Calculated properties

| compound | system | theory | remark | change in specific resistance relative to the clean grain boundary [fΩ m²] | area-specific resistance [fΩ m²] | mean electron reflectivity [%] | specific Landauer conductance (per unit area) [×10¹⁵ S/m²] |
|---|---|---|---|---|---|---|---|
| Zn at the Σ3 (112)[1-10] coherent twin boundary in bcc W | W-site substitution, solute areal density 8.13 nm⁻² | PBEsol + spin-orbit coupling + Landauer transport | the same calculation in r2SCAN missed its lab check on pure metals' clean boundaries; may not be converged | 0.54 | 1.73 | 57.5 | 0.3323 |